Simulation summary

| Compound | Case | Theory | ¹⁷O C_Q [MHz] | Spin-up minus spin-down electron count in the atom's Voronoi cell [electrons] |
|---|---|---|---|---|
| α-quartz silicon(IV) oxide | F interstitial neighboring As on the Si site (F_i–As_Si), charge +1, spin 1/2, about C1 symmetry, nucleus: O with 2 Si at 1.65 Å, 1.93 Å from the atom with the most spin | r2SCAN on HSE06 geometries | 7.21 | 0.407 |